fluorite-type cobalt disilicide [Fm-3m], (111) in-plane biaxial strain of +2% by r²SCAN+rVV10 → density of states within about 0.2 eV of the Fermi energy 0.334 states/eV per atom, average v_F 7.590 10⁵ m/s, Drude ħω_p (rms average over x, y and z) 6.431 eV, Drude plasma frequency for light polarized in the basal plane 6.385 eV, unscreened plasma frequency along c 6.521 eV, bulk resistivity × MFP, directional mean 9.492 10⁻¹⁶ Ω m²; vs observed: unstrained CoSi2 (Fm-3m): plasma energy = 5.8 eV (optical)
Sn2ZnFeO6 [R3] by SevenNet-l3i5 (machine-learned potential) → lowest zone-center optical phonon frequency (negative if imaginary) 97.17 cm-1